{"compound": "low-cristobalite SiO2(101) carrying 4.9 single (Q³) SiOH groups per 100 Å²", "system": "reaction O-SiH2(NEt2)* + NH3 → O-SiH(NH2)(NEt2)* + H2 (co-reactant's ligand exchange; following O-H* + SiH2(NEt2)2 → O-SiH2(NEt2)* + HNEt2; the grafted Si is bonded to one O of the surface), 1.63 nm² cell", "method": "r²SCAN+rVV10", "Si–N interatomic distance for the new bond in the product structure [angstrom]": 1.75, "H–O interatomic distance for the new bond in the product structure [angstrom]": 1.01}